Simulation summary

When the Fe$_{2}$Co$_{2}$PtNi(10-10) surface in P-3m1, trigonal (t$_{film}$ = 14.0 Å) is calculated with HSE06 (remark: doubtful: it includes the strain energy of another functional's geometry), the surface formation energy is 2.17 J/m2. We ran HSE06 on rock-salt BaPo and found that its volume per atom is 46.3 A^3/atom. We ran r2SCAN on a P atom occupying a Se lattice site (PSe) (site 3 of 3) in Li$_{2}$Ta$_{2}$Se$_{3}$S in P3m1, trigonal (1 in every 12 substituted) and found that its lattice constant a is 3.466 Å, its lattice parameter c is 13.37 Å, its ⟨d⟩ from the doped site to its 6 NNs is 2.534 Å and its volume change per atom is -0.188 %. When the SrCaAu$_{2}$Ga$_{2}$(11-20) surface in P-3m1, trigonal (t$_{film}$ = 6.8 Å) is calculated with PET-MAD-S 1.6 (machine-learned potential), the surface formation energy is 0.99 J/m2. When a W atom occupying a Nb lattice site (WNb) (site 1 of 3) in Ta$_{5}$Nb$_{3}$C$_{4}$ in Cm, monoclinic (doped with 16.7% tungsten) is calculated with HSE06, the DOS within ~0.4 eV of E$_{F}$ is 0.244 states/eV per atom. We ran PBEsol on a neutral N interstitial defect (N$_\text{i}$) in Hf$_{2}$AgZn$_{2}$ in P4/mbm, tetragonal (periodic cell with 30 atoms) and found that its DOS within ~0.4 eV of E$_{F}$ is 0.546 states/eV per atom. When a Hg atom occupying a Ga lattice site (HgGa) (site 2 of 2) in Ga$_{3}$BP$_{4}$ in P-4m2, tetragonal (1 in every 12 substituted) is calculated with SevenNet-l3i5 (machine-learned potential), the substitution energy is 1.72 eV. When HfSe4 in P4/mcc is calculated with HSE06, the theoretical band gap E$_{g}$ is 0.00 eV.